DFT results

| compound | system | method | remark | result |
|---|---|---|---|---|
| amorphous Ga-Zn oxide (Ga:Zn = 1:1) | Ga atom (bonded to 4 O; 3.41 Å from the defect) at interstitial H (charge -1; as H on metal; nearest metals Zn at 1.6 Å, Zn at 1.6 Å, Ga at 2.7 Å, Ga at 3.0 Å and Ga at 3.4 Å) | DFT-r2SCAN | such values missed their lab check; a learned potential made the glass; usually not the lowest form at this charge; includes a lasting rearrangement of the glass; the sign means little, as η is near 1 | gallium-71 quadrupolar coupling C_Q -5.6 MHz; η (EFG) 0.95 |
| amorphous In-Ga-Zn oxide (In:Ga:Zn = 10:1:1) | Ga atom (bonded to 4 O; to 5 O without the defect; 3.91 Å from the defect) at an O vacancy (charge +2; the missing O was bonded to 3 In and 1 Ga; nearest metals Ga at 2.2 Å, In at 2.3 Å, In at 2.8 Å and Ga at 3.9 Å) | HSE06 on r2SCAN geometries | such values missed their lab check; a learned potential made the glass; includes a lasting rearrangement of the glass | gallium-71 quadrupolar coupling C_Q -21.7 MHz |
| amorphous In-Ga-Zn-O (In:Ga:Zn = 1:1:4) | Ga atom (bonded to 4 O; 3.86 Å from the defect) at an O vacancy (charge 0; the missing O was bonded to 4 Zn; nearest metals Zn at 1.6 Å, Zn at 1.9 Å, Zn at 1.9 Å, Zn at 3.0 Å and In at 3.6 Å) | DFT-r2SCAN | such values missed their lab check; a learned potential made the glass | gallium-71 quadrupolar coupling C_Q 15.5 MHz; η (EFG) 0.61 |
| non-crystalline Ga-Zn oxide of metal composition Ga:Zn = 1:2 | Ga atom (bonded to 4 O at 1.81 to 1.98 Å), defect-free, melt-quenched sample 7 | HSE06 on r2SCAN geometries | such values missed their lab check; a learned potential made the glass | gallium-71 quadrupolar coupling C_Q 24.2 MHz |
| non-crystalline In-Ga oxide of metal composition In:Ga = 3:1 | Ga atom (bonded to 4 O; 3.95 Å from the defect) at interstitial H (charge +1; as a hydroxyl; nearest metals Ga at 2.4 Å, In at 2.6 Å, In at 2.7 Å, In at 3.4 Å and In at 3.6 Å) | HSE06 on r2SCAN geometries | such values missed their lab check; a learned potential made the glass; the sign means little, as η is near 1 | gallium-71 quadrupolar coupling C_Q -19.9 MHz |
| amorphous In-Ga-Zn-O (In:Ga:Zn = 1:4:1) | Ga atom (bonded to 5 O; 3.66 Å from the defect) at an O vacancy holding two H (charge 0; as two H on metals; the missing O was bonded to 3 Ga; nearest metals Ga at 2.1 Å, Ga at 2.3 Å, Ga at 2.9 Å, Zn at 3.0 Å and Ga at 3.2 Å) | HSE06 on r2SCAN geometries | such values missed their lab check; a learned potential made the glass; includes a lasting rearrangement of the glass | gallium-71 quadrupolar coupling C_Q -11.9 MHz |
| amorphous In-Ga-Zn-O (In:Ga:Zn = 2:3:1) | Ga atom (bonded to 4 O; 3.50 Å from the defect) at interstitial H (charge +1; as a hydroxyl; nearest metals Ga at 2.4 Å, Ga at 2.5 Å, In at 2.7 Å, Ga at 2.9 Å and Ga at 3.0 Å) | LAK on r2SCAN geometries | such values missed their lab check; a learned potential made the glass | gallium-71 quadrupolar coupling C_Q 8.6 MHz |
| non-crystalline Ga-Zn oxide of metal composition Ga:Zn = 2:1 | Ga atom (bonded to 4 O; 3.57 Å from the defect) at an O vacancy holding one H (charge -1; as H on metal; the missing O was bonded to 3 Ga; nearest metals Ga at 1.5 Å, Ga at 1.7 Å, Ga at 2.1 Å, Zn at 3.6 Å and Ga at 3.6 Å) | DFT-r2SCAN | such values missed their lab check; a learned potential made the glass; metals trap two of the electrons | gallium-71 quadrupolar coupling C_Q -17.9 MHz; η (EFG) 0.22 |
| amorphous In-Ga-Zn oxide (In:Ga:Zn = 2:1:3) | Ga atom (bonded to 4 O at 1.82 to 1.89 Å), defect-free, quenched sample 4 | DFT-r2SCAN | such values missed their lab check; a learned potential made the glass | gallium-71 quadrupolar coupling C_Q 18.2 MHz; η (EFG) 0.88 |
| non-crystalline Ga-Zn oxide of metal composition Ga:Zn = 5:1 | Ga atom (bonded to 4 O and 1 H; to 4 O without the defect; 1.75 Å from the defect) at an O vacancy holding two H (charge 0; as two H on metals; the missing O was bonded to 3 Ga; nearest metals Ga at 1.7 Å, Ga at 1.9 Å, Ga at 2.3 Å, Ga at 3.3 Å and Ga at 3.4 Å) | HSE06 on r2SCAN geometries | such values missed their lab check; a learned potential made the glass | gallium-71 quadrupolar coupling C_Q -19.4 MHz |
| non-crystalline In-Ga oxide of metal composition In:Ga = 1:2 | Ga atom (bonded to 5 O; 3.81 Å from the defect) at an O vacancy holding two H (charge +2; as one H on metal and a hydroxyl; the missing O was bonded to 2 In and 1 Ga; nearest metals Ga at 1.9 Å, In at 2.7 Å, Ga at 3.0 Å, Ga at 3.2 Å and In at 3.4 Å) | HSE06 on r2SCAN geometries | such values missed their lab check; a learned potential made the glass | gallium-71 quadrupolar coupling C_Q 16.7 MHz |
| non-crystalline Ga-Zn oxide of metal composition Ga:Zn = 1:5 | Ga atom (bonded to 4 O; 1.84 Å from the defect) at an O vacancy (charge +2; the missing O was bonded to 1 Ga and 2 Zn; nearest metals Ga at 1.8 Å, Zn at 2.1 Å, Zn at 2.5 Å, Zn at 3.2 Å and Zn at 3.6 Å) | DFT-r2SCAN | such values missed their lab check; a learned potential made the glass | gallium-71 quadrupolar coupling C_Q 19.4 MHz; η (EFG) 0.48 |